First-principles data

1. Cu on the Sc site at the Σ11 (113)[1-10] symmetric tilt grain boundary in L1_2 Al3Sc, A = 1.11 nm² per solute: DFT (r2SCAN) (remark: not checked against measurements) min E_seg vs. substitutional solute in bulk Al3Sc (E_seg < 0: segregation favored) -1.12 eV